DFT (r2SCAN) gives KLaGeO4 in No. 129 a direction-averaged hole mass m_h (harmonic mean) of 1.787 m₀. DFT-PBE predicts that ZrTi3O8 in No. 65 (+3% shear strain between [100] and [010]) has a direction-averaged hole mass m_h (harmonic mean) of 2.933 m₀. DFT (LDA) predicts that MnMgCl2Br2 in No. 12 (remark: doubtful) has a direction-averaged hole mass m_h (harmonic mean) of 0.972 m₀. DFT (r2SCAN) predicts that HfSn3O8 in No. 21 (-0.75% biaxial strain in the (001) plane) (remark: doubtful) has a direction-averaged hole mass m_h (harmonic mean) of 2.605 m₀. DFT-PBE predicts that aluminium niobate in No. 44 (+2% biaxial strain in the (001) plane) (remark: doubtful) has a direction-averaged hole mass m_h (harmonic mean) of 1.714 m₀. DFT-PBE predicts that Li2GaAlO4 in C2/m (-3% biaxial strain in the (010) plane) has a direction-averaged hole mass m_h (harmonic mean) of 1.633 m₀. DFT (LDA) gives gallium(III) phosphide a direction-averaged hole mass m_h (harmonic mean) of 0.201 m₀. Measurements on GaP (F-43m) find a hole mass of 0.5 m_e (298 K). DFT-PBE predicts that Sn3GeO8 in C2/m has a direction-averaged hole mass m_h (harmonic mean) of 1.570 m₀. r2SCAN+rVV10 gives Ag2In2GeS6 in No. 9 (+3.38% shear strain between [010] and [001]) a direction-averaged hole mass m_h (harmonic mean) of 1.002 m₀. GLLB-SC gives SnSi3O8 in Cmmm (+3.38% shear strain between [010] and [001]) a direction-averaged hole mass m_h (harmonic mean) of 1.668 m₀. PW91 predicts that Mg2CdCaTe4 in Cm (remark: doubtful) has a direction-averaged hole mass m_h (harmonic mean) of 0.619 m₀. PBE+D3(BJ) predicts that ScSbSeTe2 in No. 11 (-1.5% biaxial strain in the (001) plane) has a direction-averaged hole mass m_h (harmonic mean) of 0.392 m₀, an energy relative to the unstrained structure of 3.262 meV atom⁻¹ and a mean biaxial stress (tension positive) of -1.218 GPa. RPBE predicts that In3GaO6 in No. 146 (+1.5% biaxial strain in the (0001) plane) has a direction-averaged hole mass m_h (harmonic mean) of 2.660 m₀. SCAN gives BeS2 in No. 66 (+3% biaxial strain in the (001) plane) a direction-averaged hole mass m_h (harmonic mean) of 0.337 m₀, an energy relative to the unstrained structure of 13.15 meV atom⁻¹ and a mean biaxial stress (tension positive) of 3.007 GPa. GLLB-SC gives InAl2PAs2 in No. 119 a direction-averaged hole mass m_h (harmonic mean) of 0.260 m₀. DFT (r2SCAN) predicts that hafnium titanate in No. 113 (+1% uniaxial strain along [100]) has a direction-averaged hole mass m_h (harmonic mean) of 2.439 m₀.